When O-deficient site (V_O) with 2 H added, close to the a-HfO$_{2}$/a-InGa$_{3}$Zn$_{2}$O$_{8}$ interface (z = 1.4 Å into amorphous InGa$_{3}$Zn$_{2}$O$_{8}$, with z = 0 at interface 1) is calculated with r2SCAN (remark: one site in one model; includes a wider rearrangement of the stack; a lower structure may be missing; the passivant doesn't stay bonded at the defect; not checked against measurements), the binding energy (positive if bound) relative to 2 separate atoms of interstitial H 4.9 Å into the amorphous InGa3Zn2O8 (Fermi level at the VBM of amorphous InGa3Zn2O8) is 0.73 eV and the binding energy (positive if bound) relative to 2 separate atoms of interstitial H 4.9 Å into the amorphous InGa3Zn2O8 (Fermi level at the CBM of amorphous InGa3Zn2O8) is 0.73 eV.